IrRu$_7$La$_3$BaB$_8$ in P-1, #2 was studied in DFT (r2SCAN), where its shear modulus equals 56 GPa and its Young's modulus equals 152 GPa.